ScTiN (#62), neutral vacancy on the N sublattice, 24-atom cell; r2SCAN; average outward movement of the atoms coordinating the defect site 0.064 Å; maximum atomic displacement in the host lattice 0.314 Å
Ag2In3Sn2 (C2/m), (110) surface, 8.4 Å film; r2SCAN; vacuum work function 4.06 eV
MgTi2Pt2 (P4/mbm), (100) surface, 3.8 Å film; PBEsol; surface energy σ 2.09 J/m2
ScRuPtSn (#119), Sb on the Sn site, 1 in 8; r2SCAN; unit cell dimension a 4.298 Å; c 7.261 Å; mean dopant–neighbour distance over the 12 closest atoms 2.889 Å; relative change in volume per atom 0.066 %
Hf2ZrTiSe8, Cl on the Se site (site 2 of 4) in a sheet, 1 in 16; r2SCAN; unit cell dimension a 6.453 Å; unit-cell edge length b 7.436 Å; vertical distance between the top and bottom atoms 3.193 Å; mean dopant–neighbour distance over the 3 closest atoms 2.694 Å; relative change in area per atom -0.562 %
AuPO4 (#15); HSE06; unit cell dimension a 7.674 Å; unit-cell edge length b 6.029 Å; c 7.703 Å
SrBi2O4 (#166), Pb on the Bi site, 1 in 8; GW (G0W0 from r2SCAN); calculated largest gap near EF 1.715 eV; calculated gap between the highest occupied and lowest unoccupied levels 1.011 eV
Mg4La2PtCu (Amm2), Co substituting for Cu, 1 in 4; r2SCAN; DOS near EF (about ±0.4 eV) 0.546 states/eV per atom
h-YInO3, Pb on the In site, 1 in 6; r2SCAN+rVV10; total magnetic moment per cell 0.966 Bohr magnetons; maximum local spin moment 0.195 Bohr magnetons
SnPt3S2Se6, neutral vacancy on the Se sublattice (site 6 of 6) in a sheet, 36-atom cell; HSEsol+SOC; calculated largest gap near EF 0.932 eV; calculated gap between the highest occupied and lowest unoccupied levels 0.932 eV
gamma-CuI (F-43m), (110) surface, 12.6 Å film; BLYP; surface energy σ 0.07 J/m2
Sn2NiF6 (#147); SevenNet-0 (machine-learned potential) (remark: doubtful: it relaxed to a cell whose proportions differ from the given one's by over 8%); lowest zone-centre optic mode frequency (negative when imaginary) 77.15 cm⁻¹
Si5CGe4 (P1), P substituting for Ge (site 4 of 4), 1 in 12; rMS-RPBEl (remark: doubtful: the cells may differ in a second way, such as a distortion that only some of them made, so their differences needn't come from the stated change); DOS near EF (about ±0.4 eV) 0.099 states/eV per atom
Cu2SiSe3 (#36), (100) facet, 17.2 Å film; MACE-MPA-0 (machine-learned potential); surface energy σ 0.20 J/m2
Ta2NbN3 (#174), W on the Nb site, 1 in 6; PET-OMat-S (machine-learned potential); substitutional energy 1.86 eV
TeO2 (#43), (010) facet, 13.2 Å film; HSE06; surface energy σ 0.43 J/m2
Zr2MoB6 (#191), (10-10) facet, 13.9 Å film; HSE06; calculated energy band gap 0.00 eV
Sn3GeS4Se4 (Pm); rVV10; lowest zone-centre optic mode frequency (negative when imaginary) 37.51 cm⁻¹
CaNiAgGe (#129); r2SCAN; E_form -0.36 eV atom⁻¹
Ca2MgAu3Al4 (C222), Pb substituting for Al (site 1 of 3), 1 in 12; PBEsol (remark: doubtful: it relaxed to a cell whose proportions differ from the given one's by over 8%); substitutional energy 1.18 eV
ScHf4Zn5 (#123), (101) facet, 9.6 Å film; HISS; DOS near EF (about ±0.2 eV) 0.506 states/eV per atom
Ca4GeTe4S (I4); PET-OMAD-S (machine-learned potential); Debye characteristic temperature from elastic data 253.4 K
Fr3As (P63/mmc), neutral As vacancy, 24-atom cell; mTASK; DOS near EF (about ±0.4 eV) 0.294 states/eV per atom
AgCl4 (#12); rev-vdW-DF2; DOS near EF (about ±0.4 eV) 0.418 states/eV per atom